DFT results

r2SCAN on r2SCAN+rVV10 geometries predicts that a surface O atom (bonded to Ti, and to Ti of the adsorbate; accepting an H bond from O; level with the adsorbate-free surface's top heavy atom) beside the adsorbed product of the step O-H* + Ti(NMe2)4 → O-Ti(NMe2)3* + HNMe2 on surface-hydroxylated anatase TiO2(001) (4.7 OH_t/nm²) (θ = 0.78 nm⁻²) (remark: the real surface's full reconstruction is left out; the product may have lower forms) has an atoms-in-molecules (AIM) charge on O in the ground state of -1.17 e and a final-state partial charge on O from Bader analysis, including the charge of the core hole of -0.74 e.

r2SCAN on r2SCAN+rVV10 geometries gives a surface O atom (bonded to 3 Al; 3.8 Å below the adsorbate-free surface's top heavy atom) beside reacted InMe3 (split into C2H6In (on O) and CH3 (on Al)) on a-Al2O3 (7.2 OH/nm²) (θ = 0.90 nm⁻²) (remark: one small patch, and a learned potential made the glass; the surface is metastable, as it has a lower form; other products may be lower) an atoms-in-molecules (AIM) charge on O in the ground state of -1.66 e and a final-state partial charge on O from Bader analysis, including the charge of the core hole of -0.95 e.

r²SCAN predicts that an O atom (bonded to 1 Si at 1.62 Å and 1 Ti at 1.84 Å with an angle of 133°; 2.0 Å into the amorphous SiO2 from the electrode's outer plane) in a stack of metal-insulator-metal stack of amorphous HfO2 and amorphous SiO2 with TiN(001) electrodes (oxygen excess of 1.7 nm⁻²) (remark: one small model of the interface) has an oxygen net charge from Bader partitioning of the ground-state density of -1.43 e and a change in the atom's electron count on creating its core hole, for bands within about 1 eV of the Fermi level of 0.00.

r2SCAN on r2SCAN+rVV10 geometries gives a surface O atom (bonded to 2 Mo, and to Si of the adsorbate; 0.5 Å above the adsorbate-free surface's top heavy atom) beside reacted Si(OEt)4 (split into C6H15O3Si (on Mo and O) and C2H5O (on Mo)) on (110) surface of molybdenum with a 2×1 superstructure of oxygen in threefold hollows at half-monolayer coverage (θ = 0.89 nm⁻²) (remark: other products may be lower) an atoms-in-molecules (AIM) charge on O in the ground state of -1.44 e and a final-state partial charge on O from Bader analysis, including the charge of the core hole of -0.89 e.

r2SCAN on r2SCAN+rVV10 geometries predicts that a surface O atom (bonded to H and 5 Mg; donating an H bond to S; 0.1 Å above the adsorbate-free surface's top heavy atom) beside reacted H2S (split into SH (on Mg) and H (on O)) on clean MgO(100) surface (θ = 0.71 nm⁻²) (remark: other products may be lower) has an atoms-in-molecules (AIM) charge on O in the ground state of -1.58 e and a final-state partial charge on O from Bader analysis, including the charge of the core hole of -0.94 e.

r²SCAN predicts that H at an interstitial site neighboring C at the Si position in α-quartz silicon(IV) oxide in No. 154 (charge -1, atom: O with 1 Si at 1.55 Å, 1.7 Å from the defect) has a QTAIM atomic charge of O in the ground state of -1.54 e and a Δq_Bader(O) relative to the pristine bulk of 0.08 e.

r²SCAN predicts that H at an interstitial site neighboring Si at the Hf position in monoclinic hafnium dioxide (in the q = -1 charge state) has an avg. Bader charge (2 O sites, 2.0 Å from defect center) of -1.50 e, an O Bader charge (one atom, 2.1 Å from the defect center) of -1.49 e, an avg. Bader charge (4 O sites, 2.5 Å from defect center) of -1.29 e, an avg. Bader charge (2 Hf sites, 3.4 Å from defect center) of 2.63 e, an avg. Bader charge (2 Hf sites, 3.5 Å from defect center) of 2.65 e and a Hf Bader charge (one atom, 3.6 Å from the defect center) of 2.64 e.

r2SCAN on r2SCAN+rVV10 geometries predicts that a surface O atom (bonded to In, and to Hf of the adsorbate; accepting an H bond from O; 0.7 Å above the adsorbate-free surface's top heavy atom) beside the adsorbed product of the step O-H* + Hf(NEtMe)4 → O-Hf(NEtMe)3* + HNEtMe on hydroxylated bixbyite In2O3(111), with 3.4 bridging OH per nm² (coverage 0.56 per nm²) (remark: the product may have lower forms) has an atoms-in-molecules (AIM) charge on O in the ground state of -1.24 e.

r2SCAN on r2SCAN+rVV10 geometries gives an O atom (in CO; bonded to C) of reacted CoCp(CO)2 (split into C6H5CoO (on W) and CO (on W)) on clean W(110) surface (θ = 0.88 nm⁻²) (remark: other products may be lower) an atoms-in-molecules (AIM) charge on O in the ground state of -1.17 e, a final-state partial charge on O from Bader analysis, including the charge of the core hole of -0.76 e and a core-hole-induced increase in the adsorbate's Bader electron count (overestimates CT) of 1.02.

r²SCAN gives an O atom (bonded to 2 Hf at 2.03 to 2.29 Å and 1 Zr at 2.07 Å; 4.4 Å into the orthorhombic Hf0.5Zr0.5O2 from the electrode's outer plane that the polarization points away from) in a stack of orthorhombic Hf0.5Zr0.5O2 between W(001) electrodes (remark: one small model of the interface) an oxygen net charge from Bader partitioning of the ground-state density of -1.34 e and a change in the atom's electron count on creating its core hole, for bands within about 1 eV of the Fermi level of 0.00.

r2SCAN on r2SCAN+rVV10 geometries predicts that an O atom (bonded to C, and to Ti of the surface) of intact adsorbed acetylacetone (enol) on bare (001) surface of C54-TiSi2 (θ = 0.64 nm⁻²) (remark: the thin slab distorts; the surface is metastable, as it has a lower form) has an atoms-in-molecules (AIM) charge on O in the ground state of -1.24 e, a final-state partial charge on O from Bader analysis, including the charge of the core hole of -0.76 e and a core-hole-induced increase in the adsorbate's Bader electron count (overestimates CT) of 0.43.

r²SCAN gives H at an interstitial site neighboring Li at the Zn position in monoclinic indium gallium zinc oxide in No. 10 (Ga and Zn ordered in rows, charge 0, atom: O with 2 Ga at 1.87 Å, 1 Li at 1.90 Å and 1 Zn at 2.29 Å, 1.9 Å from the defect) a QTAIM atomic charge of O in the ground state of -1.33 e and a Δq_Bader(O) relative to the pristine bulk of -0.03 e.

r2SCAN on r2SCAN+rVV10 geometries predicts that an O atom (in ClMoO2; bonded to Mo; one of 2 alike) of the adsorbed product of the step O-H* + MoO2Cl2 → O-MoO2Cl* + HCl on Ge(100)-(2×1), with one OH and one H on each dimer, and every OH on the same side of the row (coverage 0.78 per nm²) (remark: the product may have lower forms) has an atoms-in-molecules (AIM) charge on O in the ground state of -0.80 e and a full span of initial-state O 1s XPS shifts within the set of like atoms (highest − lowest) of 0.09 eV.

r2SCAN on r2SCAN+rVV10 geometries predicts that a surface O atom (bonded to 3 Ir, and to Zr of the adsorbate; 0.1 Å above the adsorbate-free surface's top heavy atom) beside intact adsorbed Zr(NMe2)4 on (2×2)-O_fcc/Ir(111) at θ_O = 0.25 (θ = 0.98 nm⁻²) has an atoms-in-molecules (AIM) charge on O in the ground state of -0.97 e and a final-state partial charge on O from Bader analysis, including the charge of the core hole of -0.71 e.

r2SCAN on r2SCAN+rVV10 geometries predicts that a surface O atom (bonded to H and 2 Zn; accepting an H bond from O; 0.2 Å above the adsorbate-free surface's top heavy atom) beside the adsorbed product of the step O-H* + GaMe3 → O-GaMe2* + CH4 on hydroxylated wurtzite ZnO(0001) surface with 5.6 OH per nm² in bridge sites (θ = 0.92 nm⁻²) (remark: the slab has an unscreened polarization field; the product may have lower forms) has an atoms-in-molecules (AIM) charge on O in the ground state of -1.29 e and a final-state partial charge on O from Bader analysis, including the charge of the core hole of -0.80 e.

r2SCAN on r2SCAN+rVV10 geometries predicts that an O atom (bonded to C; one of 2 alike) of intact adsorbed Mo(CO)6 on uncovered, distorted (100) face of TaN in its cubic phase (θ = 0.65 nm⁻²) (remark: the thin slab distorts; the surface is metastable, as it has a lower form) has an atoms-in-molecules (AIM) charge on O in the ground state of -1.14 e.

r2SCAN on r2SCAN+rVV10 geometries gives an O atom (bonded to C and Al, and to Ti of the surface) of intact adsorbed AlMe2(OiPr) on bare TiN(100) (coverage 0.86 per nm²) an atoms-in-molecules (AIM) charge on O in the ground state of -1.38 e.

r2SCAN on r2SCAN+rVV10 geometries gives an O atom (in OH; bonded to H, and to Al and Ni of the surface; donating an H bond to O) of reacted acetic acid (split into C2H3O (on Al and Ni) and OH (on Al and Ni)) on clean NiAl(110) surface (θ = 1.08 nm⁻²) (remark: other products may be lower) an atoms-in-molecules (AIM) charge on O in the ground state of -1.41 e, a final-state partial charge on O from Bader analysis, including the charge of the core hole of -0.93 e and a core-hole-induced increase in the adsorbate's Bader electron count (overestimates CT) of 0.44.

r2SCAN on r2SCAN+rVV10 geometries predicts that an O atom (bonded to Re; one of 3 alike) of gaseous methyltrioxorhenium (ReO3Me) (molecule in isolation) has an atoms-in-molecules (AIM) charge on O in the ground state of -0.73 e and a final-state partial charge on O from Bader analysis, including the charge of the core hole of -0.42 e.

r2SCAN on r2SCAN+rVV10 geometries gives an O atom (in C5MoO5; bonded to C; one of 5 alike) of the adsorbed product of the step Mo(CO)6 → Mo(CO)5* + CO* on clean Cu(111) surface (θ = 1.14 nm⁻²) (remark: the product may have lower forms) an atoms-in-molecules (AIM) charge on O in the ground state of -1.15 e, a final-state partial charge on O from Bader analysis, including the charge of the core hole of -0.74 e, a core-hole-induced increase in the adsorbate's Bader electron count (overestimates CT) of 0.81 and a full span of initial-state O 1s XPS shifts within the set of like atoms (highest − lowest) of 0.11 eV.

r²SCAN gives an O antisite on the N site neighboring a N antisite on the O site in orthorhombic disilicon dinitride oxide in No. 36 (charge 0, atom: O with 3 Si at 1.73 to 1.91 Å, part of the defect) a QTAIM atomic charge of O in the ground state of -1.68 e and a Δq_Bader(O) relative to the pristine bulk of -0.04 e.

r²SCAN gives F at an interstitial site neighboring O at the N position in wurtzite gallium mononitride (charge 0, atom: O with 3 Ga at 1.86 to 1.96 Å and 1 F at 2.22 Å, part of the defect) a QTAIM atomic charge of O in the ground state of -1.31 e.

r2SCAN on r2SCAN+rVV10 geometries gives a surface O atom (bonded to Zr, and to Hf of the adsorbate; accepting an H bond from O; 0.4 Å above the adsorbate-free surface's top heavy atom) beside the adsorbed product of the step O-H* + Hf(NMe2)4 → O-Hf(NMe2)3* + HNMe2 on hydroxylated monoclinic ZrO2 (-111) facet with 4.5 μ-OH groups per nm² (θ = 0.75 nm⁻²) (remark: the product may have lower forms) an atoms-in-molecules (AIM) charge on O in the ground state of -1.24 e and a final-state partial charge on O from Bader analysis, including the charge of the core hole of -0.75 e.

r2SCAN on r2SCAN+rVV10 geometries predicts that an O atom (in CO; bonded to C) of the adsorbed product of the step Ru(dmbd)(CO)3 → Ru(dmbd)(CO)2* + CO* (dmbd = 2,3-dimethylbutadiene) on O-precovered Ru(0001) (0.25 ML, hcp sites, 2×2) (θ = 0.99 nm⁻²) (remark: the product may have lower forms) has an atoms-in-molecules (AIM) charge on O in the ground state of -1.14 e, a final-state partial charge on O from Bader analysis, including the charge of the core hole of -0.72 e and a core-hole-induced increase in the adsorbate's Bader electron count (overestimates CT) of 0.97.